First-principles data

1. CaF2 (Pmc21), (010) surface, 12.5 Å film: PBEsol CBM depth below vacuum 1.9 eV
2. CoScSi (Pnma), (010) surface, thickness t = 7.9 Å: r2SCAN (remark: doubtful: it includes the strain energy of another functional's geometry) surface energy per unit area 2.3 J m-2
3. PdNi, (100) film, about 13 Å thick ({111} on the underlying cubic axes): PBEsol computed E_gap 0.0 eV
4. Cd2AsBr (P3m1), (11-20) surface, thickness t = 6.7 Å: PBEsol surface energy per unit area 0.2 J m-2
5. NbSiAs (P4/nmm), (100) surface, thickness t = 5.2 Å: PBEsol mean NN distance 2.567 Å, film thickness t from the outermost nuclear positions 3.460 Å, minimum interatomic distance 2.454 Å
6. GaIn2P2As (Imm2), (100) surface, thickness t = 6.2 Å: LDA (remark: doubtful: it includes the strain energy of another functional's geometry) surface energy per unit area 0.8 J m-2
7. MoSi2C3 (Imm2): PET-OMat-S (machine-learned potential) volume 11 A^3/atom
8. Pb2AlTaO6 (P4/mmm): MS2 computed E_gap 1.6 eV
9. 2H-SiGe, (10-10) surface, 3.4 Å film with H-terminated surfaces: PBEsol computed E_g (direct) 1.681 eV
10. MgCdTe2 (P3m1), neutral Te vacancy (next to 3 Cd and 1 Mg), 36-atom cell: r2SCAN average outward movement of the atoms coordinating the defect site -0.187 Å, largest atomic shift in the host crystal 1.445 Å
11. In2AlSb3 (I-4m2), (100) surface, 9.2 Å film: HSE06 CBM depth below vacuum 3.6 eV
12. NbTaN (P3m1): PBEsol N(E) within ~0.4 eV of E_F 0.417 states/eV per atom
13. Mo4Se7S (R3m): rev-vdW-DF2 computed E_g (direct) 1.352 eV
14. WO2, (110)-oriented film, about 10 Å thick, with selenium in place of the outermost oxygen: PBEsol mean NN distance 2.024 Å, distance between the outermost atomic planes 11.58 Å, nearest-neighbour distance from a substitution site to the rest of the slab 2.613 Å
15. GaInAl2TeSe3 (Cm), nanosheet, 2L: HSE06@PBE (remark: doubtful) ionization energy 6.0 eV
16. MnPd2Li (Fm-3m): r2SCAN N(E) within ~0.2 eV of E_F 0.217 states/eV per atom, mean Fermi speed 9.151 10⁵ m/s, spin polarization near the Fermi level -4.15 %, maximum spin magnetic moment on a single atom 4.058 μ_B
17. antifluorite Na2Se, (110) surface, thickness t = 19.4 Å: PBE CBM depth below vacuum 2.7 eV
18. Al5GaTe2Se4, sheet: HSE06@PBE (remark: doubtful) CBM depth below vacuum 3.6 eV
19. SnC (P63mc), Sb substituting for Sn (site 2 of 2), 1 of 16 replaced: PBEsol lattice constant a 3.563 Å, lattice constant c 11.63 Å, mean dopant–neighbour distance over the 4 closest atoms 2.166 Å, lattice volume change on a per-atom basis 0.509 %
20. ZnMgTe2 (R3m), (11-20) surface, thickness t = 6.6 Å: PBEsol ionization energy 5.5 eV
21. rutile-type ZrO2 (P42/mnm): HSE06 computed E_gap 5.3 eV; vs experiment: ZrO2 (phase not stated): band gap 5.8 eV
22. wurtzite InSb, (10-10) surface, thickness t = 8.0 Å: PBE CBM depth below vacuum 3.7 eV; vs experiment: InSb (zincblende, F-43m): electron affinity 4.6 eV (300 K)
23. Ti2CaSrO6 (I-42m): rigid-ion Morse (force field) volume 12 A^3/atom
24. MnHf2 (Fd-3m), neutral Hf monovacancy (6-fold site), 24 atoms per supercell: PBEsol N(E) within ~0.4 eV of E_F 1.016 states/eV per atom